optB88-vdW//rev-vdW-DF2 run on the reaction Mo(NO)* → Mo* + NO* on Mo(321) (remark: the same calculation in rev-vdW-DF2 missed its lab check; a ligand is bound by another atom than usual) finished: reaction barrier measured from the adsorbed reactant = 0.62 eV
rev-vdW-DF2 run on reaction Ru(PhEt)(chd)* → Ru(cyclo[CH2CHCHCHCHCH])(PhEt)* + H* on Ru(0001) precovered with 0.6 PhEt per nm², 1.59 nm² cell, PhEt: ethylbenzene, chd: 1,3-cyclohexadiene (remark: this method missed its lab check on clean surfaces' barriers) finished: reaction barrier measured from the adsorbed reactant = 1.05 eV, ΔΔE_TS (covered − clean, each vs. gas phase) = 0.15 eV